First-principles data

Task: estimate the r2SCAN meta-GGA result for Cd3Be3S5Se (P3m1) (-1% uniaxial strain along [0001]).
Answer: lattice constant a 3.817 Å, lattice constant c 19.07 Å, density 4.163 g/cm³, mean distance to the nearest neighbour 2.236 Å, shortest distance from Be to its first shell of neighbours 2.046 Å and longest distance from Be to its first shell of neighbours 2.312 Å

Q: What does PBE+D3(BJ) give for Mo3ReS8 (P-6m2)?
A: The lattice constant a is 3.146 Å, the lattice constant c is 24.00 Å, the density is 5.897 g/cm³, the mean distance to the nearest neighbour is 2.398 Å, the shortest distance from S to its first shell of neighbours is 2.397 Å and the longest distance from S to its first shell of neighbours is 2.400 Å.

Task: estimate the DFT (PBEsol) result for a nanosheet of ordered MoSe0.5S1.5 (+2.4% uniaxial strain along a shortest lattice vector).
Answer: lattice constant a 3.247 Å, lattice constant b 5.457 Å, mean distance to the nearest neighbour 2.404 Å, height between the outermost atoms 3.252 Å, shortest distance from Mo to its first shell of neighbours 2.377 Å and longest distance from Mo to its first shell of neighbours 2.526 Å

Q: What does PBE+U give for ScBi4Mn3O12 (C2)?
A: The lattice constant a is 9.702 Å, the lattice constant b is 5.788 Å, the lattice constant c is 9.954 Å and the β of the conventional cell is 109.3 °.

Q: What does PBE+D3(BJ) give for Nb4SSe7 (P3m1)?
A: The lattice constant a is 3.403 Å, the lattice constant c is 24.34 Å, the density is 6.506 g/cm³, the mean distance to the nearest neighbour is 2.568 Å, the shortest distance from Nb to its first shell of neighbours is 2.469 Å and the longest distance from Nb to its first shell of neighbours is 2.600 Å.

Q: What does PBE+D3(BJ) give for ordered WS1.5Te0.5 (Imm2)?
A: The lattice constant a is 3.234 Å, the lattice constant b is 25.82 Å, the lattice constant c is 5.560 Å, the density is 8.460 g/cm³, the mean distance to the nearest neighbour is 2.458 Å and the shortest distance from Te to its first shell of neighbours is 2.705 Å.

Q: What does DFT (PBE) give for Ag4In2SnSb (Pmm2) (at 6 GPa)?
A: The lattice constant a is 4.559 Å, the lattice constant b is 5.981 Å, the lattice constant c is 6.100 Å, the density is 9.001 g/cm³, the mean distance to the nearest neighbour is 2.896 Å and the shortest distance from Sn to its first shell of neighbours is 2.905 Å.

Q: What does DFT (PBEsol) give for Fe4Co5Pt (Cmmm) (-0.5% uniaxial strain along [001])?
A: The lattice constant a is 2.810 Å, the lattice constant b is 4.114 Å, the lattice constant c is 19.83 Å, the density is 10.33 g/cm³, the mean distance to the nearest neighbour is 2.391 Å and the shortest distance from Fe to its first shell of neighbours is 2.363 Å.

Task: estimate the PBE+D3(BJ) result for ordered Al2S1.5Se1.5 (P2/m).
Answer: lattice constant a 6.158 Å, lattice constant b 3.557 Å, lattice constant c 9.011 Å, density 3.710 g/cm³, mean distance to the nearest neighbour 2.399 Å and β of the conventional cell 90.67 °

Q: What does DFT (PBE) give for TiTaC2 (R3m) (-2% biaxial strain in the (0001) plane)?
A: The lattice constant a is 3.318 Å, the lattice constant c is 16.85 Å, the density is 7.838 g/cm³, the mean distance to the nearest neighbour is 2.050 Å, the shortest distance from Ti to its first shell of neighbours is 2.035 Å and the longest distance from Ti to its first shell of neighbours is 2.090 Å.

Task: estimate the DFT (PBEsol) result for a nanosheet of NiFePBr.
Answer: lattice constant a 3.469 Å, lattice constant b 3.709 Å, mean distance to the nearest neighbour 2.194 Å, height between the outermost atoms 2.778 Å, shortest distance from Fe to its first shell of neighbours 2.155 Å and longest distance from Fe to its first shell of neighbours 2.552 Å

When unstrained Co3Sn2S2 (rhombohedral, R-3m) is measured, a = 5.37 Å and the density is 7.23 g/cm³ (calculated from lattice parameters).
Task: estimate the DFT (PBEsol) result for shandite Co3Sn2S2 (-1% biaxial strain in the (11-20) plane).
Answer: lattice constant a 5.267 Å, lattice constant c 12.84 Å, density 7.654 g/cm³, mean distance to the nearest neighbour 2.276 Å, shortest distance from S to its first shell of neighbours 2.134 Å and longest distance from S to its first shell of neighbours 2.139 Å